Task: estimate the optB88-vdW//r2SCAN+rVV10 result for the reaction Mo(NMe2)4 → C8H23MoN4* + H* (by C-H scission; Mo(NMe2)4 = tetrakis(dimethylamido)molybdenum) on clean Pt(111) (supercell area of 1.07 nm²) (remark: r2SCAN+rVV10 missed its lab check on barriers).
Answer: activation barrier (from the adsorbed state) 0.83 eV

Task: estimate the HSE06 ΔSCF on r2SCAN geometries result for an O atom (neighbours Ga at 1.81 Å (which has 4 O), Zn at 1.89 Å (3 O), In at 2.08 Å (5 O)) in a-InGaZnO₄ at a low density of 5.24 g/cm³ (defect-free quenched configuration #4) (remark: not checked against measurements; a learned potential made the glass).
Answer: core-level O 1s binding-energy shift (relative to its element's mean in the defect-free film) 0.65 eV

Q: What does PBEsol give for monolayer α-In₂Se₃ (biaxial strain ε = +1%, relaxation started from a polar configuration, tetrahedrally coordinated metal below and octahedrally coordinated metal above) (remark: not checked against measurements)?
A: The lattice constant is 4.064 Å, the thickness between its outer atomic planes is 6.69 Å, the height of the middle anion above the metals' mean is 0.436 Å, the out-of-plane 2D polarization (positive upward) is -10.77 pC/m, the electrostatic potential step (vacuum above minus below) is -1.216 V and the mean in-plane 2D stress (positive if tensile) is 0.91 N/m.

Q: What does r2SCAN on r2SCAN+rVV10 geometries give for a free-standing (100) slab of polar orthorhombic (Pca21) ZrO₂ with 2 cation layers (polar axis [001], H₂O-covered surfaces (2 H₂O/26 Å² each)) (remark: the same calculation in r2SCAN+rVV10 missed its lab check; rough, as the bare film leaves this phase)?
A: The energy change from the bare film (per H2O taken up, negative if favorable) is -1.171 eV.

Q: What does harmonic transition-state theory on rev-vdW-DF2 give for the reaction Co(NO)* → Co* + NO* on Co/Si-terminated CoSi(100) (remark: this method missed its lab check on barriers; an earlier saddle may be higher)?
A: The log10 of the forward rate constant in s⁻¹ (200 °C) is 4.9, the log10 of the forward rate constant in s⁻¹ (300 °C) is 6.3, the log10 of the forward rate constant in s⁻¹ (400 °C) is 7.2 and the log10 of the backward rate constant in s⁻¹ (300 °C, per site at unit coverages) is 10.5.

Q: What does r2SCAN give for an O atom (bonded to 4 In; 3.37 Å from the defect) at interstitial H (charge +1; as a hydroxyl; nearest metals In at 2.6 Å, In at 2.8 Å, In at 2.9 Å, In at 3.2 Å and In at 3.3 Å) in amorphous In2O3 (remark: such values missed their lab check; a learned potential made the glass)?
A: The quadrupole coupling C_Q of ¹⁷O is -1.07 MHz and the field-gradient asymmetry η is 0.86.

Task: estimate the HSE06 result for tetragonal (P42/nmc) Hf0.5Zr0.5O2 with Y on 3.12% of the cation sites, Gd on 3.12% of the cation sites and compensating vacancies on 1.56% of the O sites (stress-free, one quasi-random Hf15Zr15YGdO63 cell) (remark: not checked against measurements).
Answer: mean optical permittivity 4.55

Q: What does transition-state theory on optB88-vdW//r2SCAN+rVV10 give for HfCl4 adsorbed on a full inhibitor layer of diethyl disulfide (bound by Et2S2 → 2 C2H5S*; 2.5 per nm²), less one molecule per cell, on clean Ru(0001) (supercell area of 1.57 nm²) (remark: not checked against measurements; with estimated vibrations)?
A: The Arrhenius activation energy of molecular desorption (250 °C) is 2.65 eV, the log10 of the rate constant of molecular desorption in s⁻¹ (150 °C) is -14.0, the log10 of the rate constant of molecular desorption in s⁻¹ (250 °C) is -7.9 and the log10 of the rate constant of molecular desorption in s⁻¹ (350 °C) is -3.8.